Computed values

With PET-OMAD-S (machine-learned potential), we obtain for Mg₃Be₂Se₄Te (space group Imm2) a B0 of 49 GPa.

Calculations on C₁₃H₁₁Br₂N₂Sb (space group Cm) (+2% (001) biaxial strain) with DFT (r2SCAN) (remark: doubtful) yield a directionally averaged hole effective mass (harmonic mean) of 7.081 m0.

Calculations on V₂GeO₆ (space group C2/m) (FM state) with DFT (r2SCAN) yield a mean atomic volume of 10.2 Å3/atom.

Calculations on NbMo₂CrN₂ (space group P4mm) (+3% (001) biaxial strain) with DFT (PBEsol) yield a total magnetic moment per atom of 0.34 μ_B/atom.

Calculations on Ru₆Al₄CuNi (space group P3m1) (keeping the Ru₆Co₄CuNi lattice) with DFT (PBEsol) yield a calculated energy band gap of 0.00 eV.

Calculations on ZnAl2O4 spinel (space group Fd-3m) (-1% uniaxial strain along [110]) with DFT (PBEsol) (remark: doubtful) yield a directionally averaged hole effective mass (harmonic mean) of 0.974 m0.

Calculations on InMn₄NiSe₈ (space group F-43m) with PET-OMat-S (machine-learned potential) (remark: without LO-TO splitting) yield a top zone-centre optical mode of 239 cm⁻¹.

Calculations on HgZnSSe (space group R3m) with DFT (LDA) (remark: without LO-TO splitting) yield a top zone-centre optical mode of 280 cm⁻¹.

With WC, we obtain for YScSb (space group P4/nmm) a minimum optical phonon frequency ω_min at the Γ point (imaginary modes negative) of 83.38 cm⁻¹.

Calculations on CaH₂S₂ (space group P-3m1) with rVV10 yield an elastic stiffness coefficient c33 of 26.50 GPa, an elastic stiffness coefficient c44 of 10.85 GPa and a Hill-averaged Poisson ratio of 0.291.

With DFT (PBEsol), we obtain for CaPbSn₂O₆ (space group Pmm2) (at p = 12 GPa) a calculated energy band gap of 2.38 eV.

Calculations on Mo₅Fe₃Ni₂ (space group Cm) (at p = 10 GPa) with DFT (r2SCAN) yield a unit-cell edge length a of 10.07 Å, a lattice constant b of 2.509 Å, a c of 10.35 Å, a theoretical density of 9.744 g cm⁻³, an avg. NN distance rNN of 2.490 Å and a mean Fe-site bond distance (CN = 12) of 2.634 Å.

Calculations on Bi₃S₄ (space group R-3m) (-1.6% (0001) biaxial strain) with HSE06+D3(BJ) yield a mean atomic volume of 24.6 Å3/atom.

Calculations on GaAlPAs (space group P3m1) (-1.5% biaxial strain in the (0001) plane) with PET-MAD-S 1.6 (machine-learned potential) yield an elastic strain energy of 5.373 meV atom⁻¹ and an average in-plane stress (tensile positive) of -2.728 GPa.

With DFT (PBEsol), we obtain for Ge₅Si₁₀C (space group P3m1) a ΔHf of 0.17 eV per atom.

Calculations on Nb₂Mo₅ (space group I4/mmm) (uniaxial [110] strain of -1.6%) with hybrid DFT (HSE06) yield a DOS near EF (about ±0.2 eV) of 0.395 states/eV per atom.

Calculations on Mg₆Cd₂Zn₄Te₃Se₉ (space group Pm) with PET-OMat-S (machine-learned potential) yield a B0 of 43 GPa.

Calculations on Ru₂CoAgAl₆ (space group Amm2) with DFT (PBEsol) yield a DOS near EF (about ±0.2 eV) of 0.366 states/eV per atom.

Calculations on CH₃Cl₃Sn (space group Pnma) (at p = 4 GPa) with rVV10 (remark: doubtful) yield a directionally averaged hole effective mass (harmonic mean) of 1.252 m0.

Calculations on Nb₂TaN₃ (space group I4/mmm) (keeping the Nb₂VN₃ lattice) with DFT (PBEsol) yield a DOS near EF (about ±0.2 eV) of 0.413 states/eV per atom.

Calculations on CsCl-type FeAl with PBEsol+DMFT yield a max. long-lived d moment (PM state) of 0.570 μB, a max. d-shell μ_inst of 1.726 μB and a mass enhancement m*/m of 1.700.

Calculations on MnCr6Al5 (space group Cmmm) with SCAN+rVV10 (remark: doubtful: the run may have ended in a false, metastable or unconverged electronic or spin state) yield a DOS near EF (about ±0.4 eV) of 0.387 states/eV per atom, a spin polarization around the Fermi energy of 2.20 % and a largest on-site spin moment of 2.839 μB.

With HSE06+D3(BJ), we obtain for vacancy-ordered double perovskite Rb₂PdBr₆ (space group Fm-3m) a ΔHf of -1.31 eV per atom.

Calculations on VCuIn2 (space group P4/mmm) with PBEsol+SOC yield a calculated energy band gap of 0.00 eV.